## VCeRbO5 (#15)
DFT (r2SCAN) results
E above hull: 55 meV/atom
atomization energy per atom: 5.88 eV per atom
theoretical density: 4.27 g/cm³

## La2Pd4CuZn3 (P-4m2)
DFT (r2SCAN) results
resistivity–mean free path product along the worst axis: 19.0 ×10⁻¹⁶ Ω m²

## Ti3Rb2O7 (#11)
DFT (r2SCAN) results
electron DOS mass mde: 6.6 m_0
electron effective density of states (Nc) at room temperature: 4.3e+20 cm⁻³
energy separation to the next conduction band: 0.04 eV
effective mass of holes: 9.7 m_0
valence-band density-of-states effective mass: 14 m_0
effective density of states in the valence band at room temperature: 1.4e+21 cm⁻³

## DyCoGa (Pnma)
DFT (r2SCAN) results
shear modulus: 47.3 GPa
Young's modulus: 119 GPa
Poisson's coefficient ν: 0.26
theoretical density: 9.00 g/cm³
bulk modulus: 80.7 GPa
universal elastic anisotropy (AU): 0.24